Computed values

An ordered monolayer of the phosphonic acid C8H19O3P (R-PO(OH)2 → RPO3* + H2, R = octyl) on bare Cu(111) was studied in rev-vdW-DF2 (remark: this kind of calculation missed its lab check; at one density or more, includes a rearrangement of the surface), where its grafting density σ with minimum energy per molecule (σ = 3.64, 4.55 or 5.21) equals 4.55 molecules/nm².
Within PBEsol on r2SCAN geometries, Zn_i in a-SiCN:H ([H] = 21 at.%) (q = +1, midgap Fermi level, mean over the most stable site in each supercell) (remark: not checked against measurements; the glass is a bond-switching model; the guest binds to a flaw of the glass in some cells; charge or spin leaves the guest in some cells) is found to have an E_sol (ref. bulk Zn) of 0.97 eV and a solution energy relative to an isolated Zn atom of -0.61 eV.
Within ωB97X-D3(BJ), gaseous NMe (name: methylnitrogen) is found to have a Hirshfeld partial charge on nitrogen of -0.12 e, a sum of Hirshfeld atomic charges over the CH3 ligand of 0.12 e, a Hirshfeld spin population ρ_spin(N) of 1.69 and a Hirshfeld spin on the Me ligand of 0.31.
Within rev-vdW-DF2, SiHN(C(CH3)(NCH(CH3)2))(CH(CH3)2)* → iPr-amd* + SiH* on the Si-terminated NiSi2(111) surface (iPr-amd: N,N'-diisopropylacetamidinate) (remark: this method missed its lab check; the saddle has no imaginary mode on a rigid slab; the saddle is mainly another motion than the bond's breaking) is found to have an intrinsic activation energy of the surface step, from the adsorbed reactant of 0.73 eV.
Within B2GP-PLYP-D3(BJ)//ωB97X-D3(BJ), the gas-phase dissociative electron attachment e⁻ + ZrEtCl3 → ZrEtCl2 + Cl⁻ (remark: not checked against measurements) is found to have a thermochemical onset at 0 K of 1.64 eV.
Within PBEsol + non-self-consistent spin-orbit coupling on rescaled r2SCAN geometries, a suspended 0.49 nm diameter [111]-oriented nanowire of columbium (Im-3m, cubic) (3 atoms per unit cell) (remark: functionals differ widely on its moments) is found to have an electronic density of states at the Fermi energy, N(E_F) of 2.02 states/(eV atom).
rutile TiO2 ((100) film strained 25% of the way to the lattice of SnO2, space group Pnn2) was studied in r2SCAN+rVV10 (remark: not checked against measurements), where its O contribution to the valence band maximum equals 0.98 and its Ti weight at the conduction band minimum (CBM) equals 0.96.
Within r²SCAN, an O atom (bonded to 2 In, 1 Ga and 1 Zn; 3.96 Å from the defect) at interstitial H (charge +1; as a hydroxyl; nearest metals Zn at 2.4 Å, In at 2.5 Å, In at 2.7 Å, In at 2.7 Å and Zn at 3.6 Å) in reduced-density amorphous InGaZnO4 (ρ = 5.24 g cm⁻³) (remark: not checked against measurements; a learned potential made the glass; without the cell's charged background, about 0.2 eV higher per unit of positive charge; with the core hole its sign may differ) is found to have an O 1s XPS binding energy shift (initial-state approximation) referenced to the mean of all O sites in the defect-free film of 0.94 eV and an initial-state ΔBE(O 1s) vs. the same atom without the defect of 0.18 eV.
Within rev-vdW-DF2//r2SCAN+rVV10, the reaction SiMe3(NMe2) → C5H14NSi* + H* (by C-H scission; SiMe3(NMe2) = (dimethylamino)trimethylsilane) on bare CoSi2(111) slab with a Si-Co-Si top trilayer (lateral cell area: 1.10 nm²) (remark: r2SCAN+rVV10 missed its lab check on barriers) is found to have an E_a from the adsorbed state of 0.66 eV and a transition-state energy relative to the separated reactants of -0.25 eV.
Within HSE06, ruthenium at the tantalum position in ferroelectric lithium metatantalate (R3c, rhombohedral) (chemical potentials referenced to the elemental phases) (remark: a hybrid suits this metal reservoir poorly; not checked against measurements) is found to have a defect formation energy at mid-gap of 7.75 eV, a favoured charge state with the Fermi energy at the middle of the band gap of 0.00 e, a formation energy at the VBM for charge state +3 of 4.68 eV, a formation energy at the VBM for charge state +2 of 5.48 eV, a formation energy at the VBM for charge state +1 of 6.47 eV and a formation energy at the VBM for charge state 0 of 7.75 eV.
Within r2SCAN + a wind-force scattering model, the impurity-diffusion jump of one rhodium atom into a neighboring tantalum vacancy in elemental tantalum (Im-3m, cubic) (d = 2.86 Å, Δ(x, y, z) = (0.5, 0.5, 0.5) in fractional coordinates) (remark: this method missed its lab check; its sign is often wrong in transition metals) is found to have a wind effective valence times resistivity, K, with the current parallel to the atomic jump (negative sign for a wind force along the electron flow) of 67 uOhm cm.
WCl6 + SiH(CH3)3 → WHCl5 + SiCl(CH3)3 (gas-phase ligand exchange) was studied in ωB97X-D3(BJ), where its distance between the newly bonded W and H atoms in the first product equals 1.65 Å, its MBO of the newly formed W–H bond in product 1 equals 0.87, its Hirshfeld charge of W in the first product equals 0.53 e, its distance between the newly bonded Si and Cl atoms in the second product equals 2.08 Å, its Si–Cl Mayer bond order in the second product (new bond) equals 1.09 and its Hirshfeld charge of the silicon atom in the second product equals 0.39 e.
The initial uptake of MoCl5 after the inhibitor benzotriazole (100 Pa; a full layer wherever it stays) on W(110) (bare) against a-Si3N4 terminated by NH2 at 4.3 per nm² and NH at 4.3 per nm² (P_prec = 10 Pa) was studied in transition-state theory on r2SCAN+rVV10 (no better than guessing on published processes) (remark: this method missed its lab check on sticking probabilities; first steps on ideal surfaces, not a film's selectivity; one patch of a glass that a learned potential made; the limits are for a further step that takes 1 s or no time; the slab has a lower form; this approach missed its lab check on selectivity; uptake on Si3N4 is rough; uptake on W(110) may be too high), where its lower limit of log_10[R_uptake(W(110))/R_uptake(Si3N4)] at 250 °C equals 11.9, its lower limit of log_10[R_uptake(W(110))/R_uptake(Si3N4)] at 400 °C equals 10.5, its lower limit of log_10[R_uptake(W(110))/R_uptake(Si3N4)] at 550 °C equals 9.7, its upper bound of log_10(r_W(110)/r_Si3N4), r = uptake rate, at 250 °C equals 24.8, its upper bound of log_10(r_W(110)/r_Si3N4), r = uptake rate, at 400 °C equals 20.6 and its upper bound of log_10(r_W(110)/r_Si3N4), r = uptake rate, at 550 °C equals 17.9.
A vacancy–vacancy defect pair (Va_Al–Va_O) in θ-aluminum(III) oxide (C2/m, monoclinic) (charge 0, spin 1/2, on the Al site with 4 O at a mean 1.77 Å and the O site with 3 Al at a mean 1.83 Å, about Cs symmetry, nucleus: Al with 4 O at 1.73 to 1.80 Å, 3.21 Å from the atom with the most spin) was studied in HSE06 (remark: the sign means little, as η is near 1), where its quadrupole coupling constant C_Q(²⁷Al) equals -5.29 MHz and its asymmetry of the EFG tensor equals 0.94.
The reaction Ga(CH3)* + 2 F* → Ga vacancy + GaF2(CH3)(g) at a top Ga atom (originally bonded to 5 F) on amorphous GaF3 model (lateral cell area of 1.39 nm²) was studied in ωB97M-V//r2SCAN+rVV10 (remark: not checked against measurements; one site of one small amorphous model), where its energy required for desorption of the etch product equals 3.14 eV.
the reaction SiBr2I2* → SiBr2I* + I* on Si-terminated Mo3Si(110) was studied in harmonic transition-state theory on r2SCAN+rVV10//rev-vdW-DF2 (remark: the same calculation in rev-vdW-DF2 missed its lab check on barriers; the barrier may be too low, as DFT didn't follow the whole path; the saddle is mainly another motion than the bond's breaking), where its log10 of the rate constant of the forward reaction in s⁻¹ at 200 °C equals 9.8, its log10 of the rate constant of the forward reaction in s⁻¹ at 300 °C equals 10.2, its log10 of the rate constant of the forward reaction in s⁻¹ at 400 °C equals 10.6, its log10 of the reverse rate constant in s⁻¹ at 300 °C, per site at unit coverages equals 5.7 and its log10 of the reaction probability per gas-surface collision at 300 °C equals 0.0.
WF⁻ formation through loss of neutral NH2 in DEA to gaseous WF(NH2) was studied in CCSD(T)//ωB97X-D3(BJ) (remark: not checked against measurements; a ground state's spin is unsure), where its thermochemical onset at 0 K equals 3.10 eV.
Ni on Zr's site in monoclinic ZrO2 (P21/c) was studied in r2SCAN with HSE06 band edges (remark: less sure for a partly filled d or f shell; the host's gap may be too narrow; this method missed its lab check), where its (+2/0) defect level above the top of the valence band equals 0.90 eV, its (+2/0) defect level below the bottom of the conduction band equals 4.31 eV, its (0/−1) defect level above the top of the valence band equals 1.53 eV, its (0/−1) defect level below the bottom of the conduction band equals 3.68 eV, its (−1/−2) defect level above the top of the valence band equals 1.88 eV and its (−1/−2) defect level below the bottom of the conduction band equals 3.33 eV.
Within HSE06 (relaxed in HSE06), the N dopant at the O site of amorphous In-Ga-O with cation ratio In:Ga = 1:2 (on a threefold-coordinated O site with Ga (1.94, 1.97 Å) and In (2.19 Å) neighbors in the pristine host) (remark: a learned potential made the glass; not checked against measurements, and a related check on crystals missed; one site in one model) is found to have a (+1/0) defect level below the bottom of the conduction band of 1.19 eV, a (0/−1) defect level below the bottom of the conduction band of 0.82 eV, a (+1/−1) defect level above the top of the valence band of 2.02 eV, a (+1/0) defect level above the top of the valence band of 1.84 eV and a (0/−1) defect level above the top of the valence band of 2.21 eV.
Within HSE06 at r2SCAN's lattice, a titanium–carbon defect pair (Ti_Si–C_i) in 4H-carborundum (4H polytype, charge +2, Cs symmetry, local vibrational mode: the highest of 2, mainly a stretch of C-C) is found to have an ω_harm of 1754 cm⁻¹.
an m-HfO2 (-111) slab in vacuum (P21/c, 5 cation layers) (44 Å² surface cell, each side modified by 1 × (−3 O, +2 N)) was studied in one-shot HSE06 on r2SCAN+rVV10 orbitals and geometries (remark: not checked against measurements; the k-mesh can miss a band edge), where its electron affinity E_vac − E_C (bulk E_C, avg. of both faces) equals 1.91 eV.
Within HSE06 (partly with r2SCAN force constants) + T-matrix and Boltzmann transport, P on N's site in wurtzite AlN (P63mc) (neutral, averaged over directions) (remark: the same calculation in r2SCAN missed its lab check) is found to have a defect density required to reduce the lattice thermal conductivity by 10% at room temperature of 7e+18 cm⁻³ and a defect density required to reduce the lattice thermal conductivity by 50% at room temperature of 1.3e+20 cm⁻³.
wurtzite Al0.75Sc0.25N with Y on 12.5% of the cation sites (stress-free, one quasi-random Al30Sc12Y6N48 cell, uniform polarization reversal through the layered hexagonal structure) was studied in r2SCAN+rVV10, where its average volume per cation in the transition-state structure equals 23.06 Å³, its c/a ratio at the saddle point equals 1.270 and its calculated band-gap energy (at the transition state) equals 1.95 eV.
Vanadium at the nickel position in nickel monosilicide (Pnma, orthorhombic) was studied in r²SCAN, where its defect relaxation volume (192-site supercell) equals 5.0 Å³, its minimum interatomic distance between the defect atom and Si equals 2.31 Å, its off-centre displacement of the V defect atom from its site equals 0.16 Å and its Bader net charge of the vanadium atom forming the defect equals 0.84 e.
Within r2SCAN-D4/SMD//B3LYP-D4, the aqueous reaction H3PO4 + [BF2(OH)(OSiH3)]⁻ → [P(O)(OH)2(OBF2(OH))]⁻ + SiH3(OH) (1 M undissociated species in pure water, implicit solvent only) (remark: checked against only a few measurements) is found to have a Δ_rG(25 °C) of -23.2 kJ mol⁻¹.
Within PBEsol ΔSCF on r2SCAN+rVV10 geometries, a surface Y atom (bonded to 5 O, and to C of the adsorbate; 1.3 Å below the adsorbate-free surface's top heavy atom) beside the adsorbed product of the step OH* + aniline → NHPh* + H2O on hydroxylated bixbyite Y2O3(111), with 3.1 bridging OH per nm² (coverage 0.52 per nm²) (remark: its lab check passed, but had no case like this; its calibration, in a metal, may not carry over; the product may have lower forms; less sure for a transition metal in a compound) is found to have an E_B(Y 3d5/2) (adsorbate-free surface E_vac = 0, calibrated to one experimental line) of 160.00 eV.
Within HSE06//r2SCAN+rVV10, Cl-exchanged α-cristobalite SiO2(101) (initially 4.9 single silanols per nm², 0.6 OH per nm² replaced by Cl) (lateral cell area of 1.63 nm²) is found to have a vacuum-level shift ΔE_vac from the unmodified surface, with the slab-interior potential as reference of 0.08 eV.
Within HSE06 (partly with r2SCAN force constants) + T-matrix and Boltzmann transport, scandium at the gallium position in monoclinic gallium sesquioxide (charge-neutral defects at octahedral gallium sites, mean over crystal directions) (remark: the same calculation in r2SCAN missed its lab check) is found to have a lattice thermal conductivity at room temperature for a defect concentration of 1 × 10¹⁷ cm⁻³ of 16.2 W m-1 K-1, a lattice thermal conductivity κ_L (300 K, 1e18 defects/cm³) of 16.2 W m-1 K-1, a κ_L at room temperature with 1 × 10¹⁹ defects/cm³ of 16.2 W m-1 K-1, a κ_L at room temperature with 1 × 10²⁰ defects/cm³ of 15.8 W m-1 K-1 and a lattice thermal conductivity κ_L (300 K, 1e21 defects/cm³) of 13.3 W m-1 K-1.
Within DD-RSH-CAM, silicon at the nitrogen position in InAl7N8 (Cm, monoclinic) (chemically ordered alloy, 2a site, 4 Al neighbors, mean bond length 1.94 Å) is found to have a shortest Si–Al bond length, q = -1 of 2.26 Å and a displacement of Si from the lattice site in charge state -1 of 0.08 Å.
Within LAK on r2SCAN geometries, Si-doped InGaZnO4 (R3m, 25% of Zn sites substituted, 3.1×10²¹ cm⁻³) (crystalline, separate Ga and Zn layers, periodic dopants (q = 0), undoped r2SCAN cell, w/o SOC) (remark: the same calculation in HSE06 missed its lab check) is found to have a conductivity effective mass along c (pristine host, rigid-band model, same electron density) of 1.04 m_0 and a m_opt,⊥c (undoped host, RBA, matched electron concentration) of 0.694 m_0.
Within r²SCAN, an O atom (bonded to 3 In and 1 Zn at 2.00 to 2.23 Å) in amorphous 4:2:3 indium-gallium-zinc oxide (quenched structure 5, no defects) (remark: such values missed their lab check; a learned potential made the glass; the sign means little, as η is near 1) is found to have a ¹⁷O QCC (C_Q) of -2.40 MHz and an asymmetry η_Q of the quadrupole coupling tensor of 0.97.
The ligand transfer F* + AlCl(CH3)2 → Cl* + AlF(CH3)2, which hands Cl to a top Zn atom (originally bonded to 5 F) on (110) ZnF2 surface (lateral cell area of 1.65 nm²) was studied in ωB97M-V//r2SCAN+rVV10 (remark: r2SCAN+rVV10 missed its lab check on barriers; a higher saddle may lie on the way; a lower path may exist), where its intrinsic activation energy (relative to the adsorbed reactant) equals 0.35 eV, its transition-state energy relative to the separated reactants equals -1.75 eV and its reverse activation barrier relative to the adsorbed products equals 0.04 eV.